Simulation summary

At the GGA-PBEsol level, a P dopant on a Te site (site 1 of 5) in MgCd5SeTe5 (space group Pm) (substituted fraction x = 1/10) shows a substitution energy of 1.44 eV.